{"formula": "gas-phase dissociative electron attachment e⁻ + AlH(SMe) → Al(SMe)⁻ + H", "xc": "CCSD(T)//ωB97X-D3(BJ)", "remark": "not checked against measurements", "thermodynamic energy threshold E_thr at 0 K [eV]": 1.41}
{"formula": "gas-phase dissociative electron attachment e⁻ + GeMeBr2 → GeMeBr + Br⁻", "xc": "PBE0-D3(BJ)//ωB97X-D3(BJ)", "remark": "not checked against measurements", "thermodynamic energy threshold E_thr at 0 K [eV]": -1.06}
{"formula": "gas-phase dissociative electron attachment e⁻ + ZnEt(iPr) → ZnEt + iPr⁻", "xc": "B2GP-PLYP-D3(BJ)//ωB97X-D3(BJ)", "remark": "not checked against measurements", "thermodynamic energy threshold E_thr at 0 K [eV]": 2.89}
{"formula": "gas-phase dissociative electron attachment e⁻ + SiMe3(NHMe) → SiMe2(NHMe)⁻ + CH3", "xc": "B2GP-PLYP-D3(BJ)//ωB97X-D3(BJ)", "remark": "not checked against measurements", "thermodynamic energy threshold E_thr at 0 K [eV]": 3.12}
{"formula": "the gas-phase dissociative ionization e⁻ + SiMe2(NMe2)2 → SiMe2(NMe2)⁺ + NMe2 + 2 e⁻", "xc": "B2GP-PLYP-D3(BJ)//ωB97X-D3(BJ)", "remark": "not checked against measurements", "thermodynamic energy threshold E_thr at 0 K [eV]": 9.45}
{"formula": "the gas-phase dissociative ionization e⁻ + WCpH2 → WCpH⁺ + H + 2 e⁻", "xc": "PBE0-D3(BJ)//ωB97X-D3(BJ)", "remark": "not checked against measurements; a ground state's spin is unsure", "thermodynamic energy threshold E_thr at 0 K [eV]": 9.20}
{"formula": "reaction CClBr(g) + e⁻ → CBr⁻(g) + Cl(g)", "xc": "PBE0-D3(BJ)//ωB97X-D3(BJ)", "remark": "not checked against measurements", "thermodynamic energy threshold E_thr at 0 K [eV]": 1.88}
{"formula": "gas-phase dissociative electron attachment e⁻ + Zr(MeCp)2Me → Zr(MeCp)2⁻ + CH3", "xc": "B2GP-PLYP-D3(BJ)//ωB97X-D3(BJ)", "remark": "not checked against measurements", "thermodynamic energy threshold E_thr at 0 K [eV]": 2.64}
{"formula": "gas-phase dissociative ionization e⁻ + BCl3(NMe3) → BCl3 + NMe3⁺ + 2 e⁻", "xc": "PBE0-D3(BJ)//ωB97X-D3(BJ)", "remark": "not checked against measurements", "thermodynamic energy threshold E_thr at 0 K [eV]": 8.85}
{"formula": "the gas-phase ion-pair formation e⁻ + OsH3 → OsH2⁺ + H⁻ + e⁻", "xc": "CCSD(T)//ωB97X-D3(BJ)", "remark": "not checked against measurements", "thermodynamic energy threshold E_thr at 0 K [eV]": 10.57}
{"formula": "the gas-phase dissociative electron attachment e⁻ + TaCl4(OH) → TaCl4⁻ + OH", "xc": "r²SCAN-D4//ωB97X-D3(BJ)", "remark": "not checked against measurements; a ground state's spin is unsure", "thermodynamic energy threshold E_thr at 0 K [eV]": 2.71}
{"formula": "the gas-phase dissociative ionization e⁻ + BH2(NEt2) → BH(NEt2)⁺ + H + 2 e⁻", "xc": "CCSD(T)//ωB97X-D3(BJ)", "remark": "not checked against measurements", "thermodynamic energy threshold E_thr at 0 K [eV]": 10.59}